BaVSn2F8 [P-1]
functional: HSE06
largest spin moment on one atom: 2.432 μB

Mn5Fe2Ni3 [P4/mmm]
functional: HSE06
largest spin moment on one atom: 3.939 μB

CuHfKS3 [Cmcm, orthorhombic], neutral copper-on-hafnium antisite, 36-atom simulation cell
functional: DD-RSH-CAM
largest spin moment on one atom: 0.785 μB

RbFeMo2O8 [P-3], (10-10) surface, 14.8 Å film
functional: r²SCAN
remark: not the ground state
largest spin moment on one atom: 4.143 μB